Simulation summary

compound; symmetry; theory; result
Cs8In2O7; P21/c; r2SCAN+rVV10; "electrons per atom (filled shells, O 2p) 5.2; band centre from the valence band top (filled shells, O 2p) -0.71 eV"
Mn₂NiGe₂; Pmc2₁, orthorhombic; r2SCAN; "electrons per atom (filled shells, Mn 3d) 5.7; band centre from the Fermi level (filled shells, Mn 3d) -2.93 eV; electrons per atom (filled shells, Ni 3d) 8.9; band centre from the Fermi level (filled shells, Ni 3d) -1.83 eV; electrons per atom (filled shells, Ge 4s) 1.5; band centre from the Fermi level (filled shells, Ge 4s) -9.18 eV"
Sn₃Sb; P4/mmm, tetragonal; r2SCAN+rVV10; "electrons per atom (filled shells, Sb 5p) 3.3; band centre from the Fermi level (filled shells, Sb 5p) -2.89 eV"
Fr₅I₂Cl₃; C2/m, monoclinic; r2SCAN+rVV10; "electrons per atom (filled shells, I 5p) 5.7; band centre from the valence band top (filled shells, I 5p) -0.25 eV; electrons per atom (filled shells, Cl 3p) 5.8; band centre from the valence band top (filled shells, Cl 3p) -0.86 eV"